Formula, Symmetry, System, Functional, Remark, Defect formation enthalpy ΔHf [eV]
tetragonal lanthanum iridium silicide LaIrSi3, "I4mm, #107", "neutral missing iridium atom (v_Ir), 45 atoms per supercell, pure elements as reference", optB88-vdW, doubtful: it includes the strain energy of another functional's geometry, 3.53